Computed values

crystal	symmetry	system	theory	result
TiSi	-	thin (100)-oriented layer, approx. thickness 7 Å, V instead of the outermost Ti	WC	magnetic moment 0.05 μB/atom
RuIr3O8	Cmmm	Ta substituting for Ir (site 1 of 2), 1 in 6	PBE	mean density of states in a window of roughly ±0.4 eV centred on E$_F$ 0.459 states/eV per atom
In3P2As	Cm	-	PET-MAD-S 1.6+D3(BJ) (machine-learned potential)	Voigt–Reuss–Hill shear modulus 28.65 GPa; Hill Young's modulus E$_H$ 74.76 GPa; VRH Poisson's ratio 0.305; H$_V$ (empirical estimate) 4.326 GPa; isotropic aggregate V$_P$ 4.482 km/s; transverse acoustic velocity v$_T$ in polycrystalline form 2.375 km/s
CaZn2Si2	Imm2	-	PBE	lattice parameter along the a axis 4.088 Å; length of lattice vector b 4.366 Å; c-axis lattice parameter 10.34 Å; theoretical density 4.086 g/cc; avg. NN distance r$_{NN}$ 2.606 Å; min. internuclear distance 2.411 Å